a-InGaO (In:Ga = 1:5), Ga atom (bonded to 4 O; 3.79 Å from the defect) at an O vacancy (charge +2; the missing O was bonded to 3 Ga; nearest metals Ga at 1.8 Å, Ga at 2.0 Å, Ga at 2.3 Å, Ga at 2.5 Å and Ga at 3.2 Å)
functional: r2SCAN
remark: such values missed their lab check; a learned potential made the glass; includes a lasting rearrangement of the glass
gallium-71 quadrupolar coupling C_Q: 14.7 MHz
η_Q: 0.75

amorphous Ga2O3, Ga atom (bonded to 4 O; to 5 O without the defect; 3.89 Å from the defect) at an O vacancy holding one H (charge +1; as H on metal; the missing O was bonded to 3 Ga; nearest metals Ga at 1.9 Å, Ga at 2.2 Å, Ga at 2.2 Å, Ga at 3.2 Å and Ga at 3.4 Å)
functional: r2SCAN
remark: such values missed their lab check; a learned potential made the glass
gallium-71 quadrupolar coupling C_Q: 10.8 MHz
η_Q: 0.83

amorphous Ga-Zn oxide (Ga:Zn = 5:1), Ga atom (bonded to 4 O; 3.72 Å from the defect) at interstitial H (charge +1; as a hydroxyl; nearest metals Ga at 2.4 Å, Ga at 2.5 Å, Ga at 2.5 Å, Zn at 3.0 Å and Ga at 3.1 Å)
functional: LAK on r2SCAN geometries
remark: such values missed their lab check; a learned potential made the glass
gallium-71 quadrupolar coupling C_Q: -11.8 MHz

a-GaZnO (Ga:Zn = 2:1), Ga atom (bonded to 4 O; 3.88 Å from the defect) at an O vacancy holding one H (charge +1; as H on metal; the missing O was bonded to 3 Ga; nearest metals Ga at 1.8 Å, Ga at 1.9 Å, Ga at 2.9 Å, Ga at 3.5 Å and Zn at 3.5 Å)
functional: r2SCAN
remark: such values missed their lab check; a learned potential made the glass
gallium-71 quadrupolar coupling C_Q: 21.8 MHz
η_Q: 0.48